Simulation summary

DFT (PBEsol) predicts that Fe$_2$Co$_3$Ni$_3$ (space group P4mm) (ε_[110] = -0.75%, uniaxial) has a volume of 10.5 Å³ per atom. PET-OMat-S (machine-learned potential) gives MgNb$_3$ (space group Pm$\bar{3}$n) a volume of 18.7 Å³ per atom. DFT (PBEsol) gives NbTiAl$_{10}$ (space group P312) a volume of 16.0 Å³ per atom. DFT (PBEsol) gives WMoN2 (space group P-3m1) (+1.6% biaxial strain in the (0001) plane) a volume of 10.2 Å³ per atom.